{"compound": "CaAl2Po4", "space_group": "I422", "method": "PET-MAD-S 1.6 (machine-learned potential)", "remark": "without LO-TO splitting", "highest optical phonon frequency at Γ [cm⁻¹]": 323}
{"compound": "ScPbIO6", "space_group": "P312", "system": "lattice fixed to that of GaPbIO6", "method": "PBEsol", "calculated direct band gap [eV]": 1.733}
{"compound": "Sb2InSn", "space_group": "P4/mmm", "system": "-3% biaxial strain in the (001) plane, other dimensions held", "method": "r2SCAN-L", "remark": "doubtful: the k-mesh, or the interpolation on it, may be too coarse", "near-Fermi-level density of states (DOS, window half-width ≈ 0.2 eV) [states/eV per atom]": 0.474, "average Fermi velocity [10⁵ m/s]": 9.044}
{"compound": "As2OS2", "space_group": "P4/nmm", "method": "HISS", "remark": "doubtful: the k-points may have missed a band edge, or a crossing of bands", "calculated direct band gap [eV]": 0.244}
{"compound": "Mg3Hg3Se4Te2", "space_group": "P3m1", "method": "PET-OMAD-S+D3(BJ) (machine-learned potential)", "bulk modulus B_0 [GPa]": 47}
{"compound": "Au3Cu", "space_group": "P6_3/mmc", "method": "EAM (force field)", "bulk modulus B_0 [GPa]": 194}
{"compound": "ZnInAsS", "space_group": "R3m", "system": "lattice fixed to that of CdInAsS", "method": "PBEsol", "avg. NN distance r_NN [Å]": 2.544, "average nearest-neighbor distance at the 4-coordinate Zn site [Å]": 2.548}
{"compound": "Mg2RhAl3", "space_group": "R-3m", "system": "P = 15 GPa", "method": "HSE06", "near-Fermi-level density of states (DOS, window half-width ≈ 0.2 eV) [states/eV per atom]": 0.250}
{"compound": "ordered Hf0.5Zr0.5Sb0.5As0.5", "space_group": "P3m1", "method": "r2SCAN", "near-Fermi-level density of states (DOS, window half-width ≈ 0.4 eV) [states/eV per atom]": 0.287, "ΔE vs. P-6m2 order [meV per atom]": 0.948}
{"compound": "In2CuSb", "space_group": "Amm2", "method": "r2SCAN", "remark": "doubtful", "near-Fermi-level density of states (DOS, window half-width ≈ 0.2 eV) [states/eV per atom]": 0.293}
{"compound": "HfSeCl2", "space_group": "R3m", "method": "PBEsol", "V/N [Å3/atom]": 19.6}
{"compound": "GdAuOS", "space_group": "Cmme", "method": "HSE06", "magnetic moment per atom [Bohr magnetons per atom]": 1.75}
{"compound": "CBr2Se4", "space_group": "Pna2_1", "system": "+0.75% [010] uniaxial strain", "method": "HSE06+D3", "longest C–neighbour distance in the first coordination sphere [Å]": 1.849, "mean strain normal to the load axis [%]": -0.236}
{"compound": "V2CS", "space_group": "P6_3/mmc", "method": "r2SCAN+SOC", "remark": "doubtful: it includes the strain energy of another functional's geometry", "formation enthalpy [eV/atom]": -0.88}
{"compound": "La2Pd3CuSi4", "space_group": "P-4m2", "method": "PET-OMAD-S (machine-learned potential)", "softest optical mode frequency at q = 0 (negative if unstable) [cm⁻¹]": 70.28}
{"compound": "BaCa6", "space_group": "R-3", "method": "PET-OMat-S (machine-learned potential)", "V/N [Å3/atom]": 44.6}
{"compound": "SrCrFeP2", "space_group": "I-4m2", "method": "r2SCAN", "speed of sound (shear waves, polycrystal) [km s⁻¹]": 3.232, "Θ_D (elastic) [K]": 411.7}
{"compound": "Y3Ni2Ag3", "space_group": "P-62m", "method": "HSE06", "remark": "doubtful: the average over energy may be far from the value at the Fermi level itself, and can even change the other way", "near-Fermi-level density of states (DOS, window half-width ≈ 0.2 eV) [states/eV per atom]": 0.544}
{"compound": "Ag2MoBr6", "space_group": "R-3", "method": "HSE06", "remark": "doubtful", "calculated bandgap energy [eV]": 0.35}
{"compound": "Rh2CoSi", "space_group": "I4/mmm", "method": "PBEsol", "orbital moment of the most magnetic element [μ_B]": 0.104, "modulus of rigidity (Hill average) [GPa]": 90.09, "Hill-averaged Young's modulus [GPa]": 241.6, "C11 [GPa]": 314.9, "C12 [GPa]": 211.3, "C13 [GPa]": 222.8}
{"compound": "C4H10N2O4", "space_group": "P2_12_12_1", "system": "P = 4 GPa", "method": "rVV10", "remark": "without LO-TO splitting", "highest optical phonon frequency at Γ [cm⁻¹]": 3425}
{"compound": "BeHg3S4", "space_group": "P-43m", "method": "TASK", "calculated bandgap energy [eV]": 1.47}
{"compound": "CaMg5As4", "space_group": "P-3m1", "system": "under biaxial strain of -1% in the (0001) plane", "method": "LDA", "average electron effective mass [mₑ]": 0.35}
{"compound": "orthorhombic iron tetraboride", "method": "MS2", "near-Fermi-level density of states (DOS, window half-width ≈ 0.2 eV) [states/eV per atom]": 0.325}
{"compound": "SrNiRuSn2", "space_group": "P4/nmm", "method": "r2SCAN", "V/N [Å3/atom]": 21.7}
{"compound": "C4H6N2Te3", "space_group": "P2_1/c", "method": "r2SCAN+D3(BJ)", "V/N [Å3/atom]": 15.7}
{"compound": "Pb3Cd2S5", "space_group": "I4/mmm", "system": "under biaxial strain of +1.5% in the (100) plane", "method": "HSE06", "c [Å]": 28.75, "density ρ [g/cm^3]": 6.764, "avg. NN distance r_NN [Å]": 2.732, "min. Cd–1NN distance [Å]": 2.596, "longest Cd–neighbour distance in the first coordination sphere [Å]": 2.933, "strain component in the direction normal to (100) [%]": -1.198}
{"compound": "Sr2FeIr4Ge3", "space_group": "P-4m2", "method": "PBEsol", "V/N [Å3/atom]": 18.2}
{"compound": "Zr2TiV6Mn3", "space_group": "Immm", "system": "-0.5% uniaxial strain along [001]", "method": "r2SCAN", "lattice constant a [Å]": 4.288, "cell parameter along the b axis [Å]": 8.842, "c [Å]": 8.962, "density ρ [g/cm^3]": 6.849, "avg. NN distance r_NN [Å]": 2.520, "min. V–1NN distance [Å]": 2.435}
{"compound": "MnFeCo6", "space_group": "Cmmm", "method": "r2SCAN", "near-Fermi-level density of states (DOS, window half-width ≈ 0.4 eV) [states/eV per atom]": 0.752, "spin polarization around the Fermi energy [%]": -64.62, "highest spin magnetic moment among all atomic sites [μ_B]": 3.567}
{"compound": "Mn2Co5Si", "space_group": "Pbam", "method": "MACE-MPA-0 (machine-learned potential)", "softest optical mode frequency at q = 0 (negative if unstable) [cm⁻¹]": 69.27}
{"compound": "NbRu5Al4", "space_group": "P4/mmm", "method": "HSE06", "formation enthalpy [eV/atom]": -0.82}